Calculated properties

r²SCAN gives Sr2CuAu2 in C2/m, no. 12 a main component Vzz of the EFG tensor at Cu of 4.85 ×10²¹ V/m², a ηQ(Cu) of 0.12, a magnitude of the Cu quadrupole coupling constant of 25.8 MHz and a highest zero-field quadrupole resonance frequency of the Cu nuclei of 12.9 MHz. r²SCAN+rVV10 gives KReOBr4 in C2/m an absolute value of the spin moment μS at the Re site (SOC included) of 0.75 μ_B. r²SCAN gives Sc2Ir3Ga in P-3m1, no. 164 an interband contribution to ε2 at 3 eV of 9.9 and an interband contribution to ε2 at 5 eV of 16. r²SCAN+rVV10 predicts that NaLiSnBr4 in Imma, no. 74 has a magnitude of the Li quadrupole coupling constant of 0.045 MHz, a highest zero-field quadrupole resonance frequency of the Li nuclei of 0.025 MHz, a main component Vzz of the EFG tensor at Sn of -3.46 ×10²¹ V/m² and a ηQ(Sn) of 0.07. r²SCAN gives Nb3In in P4/mmm, no. 123 a main component Vzz of the EFG tensor at In of 4.52 ×10²¹ V/m², a ηQ(In) of 0.00, a magnitude of the In quadrupole coupling constant of 84.3 MHz and a highest zero-field quadrupole resonance frequency of the In nuclei of 14.1 MHz. r²SCAN+U predicts that NpPu4O10 in I4/m, no. 87 has an energy above the convex hull of 0.0 meV atom⁻¹ and a ρ_calc of 11.49 g/cm^3. r²SCAN+U predicts that Ag2ZnMnO4 in P2/m, no. 10 has a conduction-band effective mass along b of 0.67 m_0, an electron effective mass at 6° from the normal to the ab plane of 2.8 m_0 and a me* at 6° from a of 5.2 m_0. r²SCAN+rVV10 predicts that HfTe4Cl6 in P-1 has an electron effective mass along a direction 3° from [1−11] of 0.80 m_0, an electron effective mass along a direction 16° from [11−1] of 1.4 m_0 and an electron effective mass along a direction 15° from [011] of 6.6 m_0. r²SCAN+rVV10 gives CsLiPuBr5 in C2/c, no. 15 an absolute value of the spin moment μS at the Pu site (SOC included) of 4.63 μ_B and a net spin magnetisation including spin-orbit coupling of 4.85 μB per formula unit. r²SCAN predicts that La2Ag3Zn4Ga in P-4m2 has a mean Bader effective charge QB of La of 1.56 e, a mean Bader effective charge QB of Ag of -0.74 e, a mean Bader effective charge QB of Zn of -0.13 e and a mean Bader effective charge QB of Ga of -0.37 e. r²SCAN predicts that GaSbO3 in Pcca, no. 54 has a Ga 4s orbital occupancy per atom of 0.5, a gallium 4s band centre (filled states only, valence band top at zero) of -6.81 eV, a Ga 4p orbital occupancy per atom of 0.8, a gallium 4p band centre (filled states only, valence band top at zero) of -4.63 eV, a Sb 5s orbital occupancy per atom of 1.6 and an antimony 5s band centre (filled states only, valence band top at zero) of -6.56 eV. r²SCAN+rVV10 predicts that TlHg5Br11 in C2/m, no. 12 has a volume per atom of 31 Å3/atom. r²SCAN predicts that FeIr2 in Cm, no. 8 has a Fe 3d orbital occupancy per atom of 6.5, a centre of gravity of the occupied Fe 3d states with respect to the Fermi energy of -3.24 eV, an Ir 5d orbital occupancy per atom of 7.9 and a centre of gravity of the occupied Ir 5d states with respect to the Fermi energy of -3.76 eV. r²SCAN gives ScPd14Te in P4/mmm, no. 123 a (ρλ)_max (worst transport axis) of 16.7 ×10⁻¹⁶ Ω m². r²SCAN predicts that Na3Ca3OsO8 in R-3m, no. 166 has an absolute value of the spin moment μS at the Os site (SOC included) of 0.43 μ_B and a net spin magnetisation including spin-orbit coupling of 0.94 μB per formula unit. r²SCAN predicts that beta-LiSn has a reflectance dip wavelength of 680 nm and a minimum reflectance of the dip of 57 %.